Simulation summary

With rev-vdW-DF2, we obtain for the loss of one Br atom from adsorbed CH<sub>3</sub>Br to the Mo(110) surface, leaving CH<sub>3</sub>* and Br* a C–Br distance in the transition state, breaking bond of 2.53 Å, an absolute value of the transition-state imaginary frequency, frozen slab of 267 1/cm, a total net Bader charge of the adsorbed species in the TS geometry of -0.45 e and a ΔE<sub>ZPE</sub>‡ for the forward reaction of -0.08 eV.
With rev-vdW-DF2, we obtain for the reaction CH3Br* → CH3* + Br* on Si-terminated tetragonal WSi2(112) a C–Br distance in the transition state, breaking bond of 2.38 Å, an absolute value of the transition-state imaginary frequency, frozen slab of 319 1/cm, a total net Bader charge of the adsorbed species in the TS geometry of -0.22 e and a ΔE<sub>ZPE</sub>‡ for the forward reaction of -0.05 eV.
Calculations on the surface reaction CH<sub>3</sub>Br* → CH<sub>3</sub>* + Br* on the Al-terminated γ-TiAl(110) surface with rev-vdW-DF2 yield a C–Br distance in the transition state, breaking bond of 2.49 Å, an absolute value of the transition-state imaginary frequency, frozen slab of 350 1/cm, a total net Bader charge of the adsorbed species in the TS geometry of -0.50 e and a ΔE<sub>ZPE</sub>‡ for the forward reaction of -0.07 eV.